formula, case, method, remark, result
(101)-oriented α-cristobalite SiO₂ with surface concentrations of 2.4 × 10¹⁴ OSi(CH3)3/cm² and 2.4 × 10¹⁴ OH/cm², "F atom (bonded to Hf; one of 4 alike) of intact adsorbed HfF4, coverage 0.61 per nm²", HSE06 ΔSCF on r²SCAN+rVV10 geometries, "its lab check passed, but had no case like this; one of several forms of this termination", "core-level F 1s binding energy (from the vacuum level of the adsorbate-free surface, calibrated to one measured line) 690.14 eV"
"tetragonal (P42/nmc) HfO2 with Al on 3.12% of the cation sites, Sc on 3.12% of the cation sites and compensating vacancies on 1.56% of the O sites", "stress-free, one quasi-random Hf30AlScO63 cell", r²SCAN+rVV10, "the tetragonal cell is distorted, and is tetragonal only on average", effective coordination number of O 3.3; mean bond length of O 2.116 Å